Calculated properties

DFT-HSE06 gives Hg2Mg4SeTe5 in No. 156 an E_form of -0.83 eV/atom.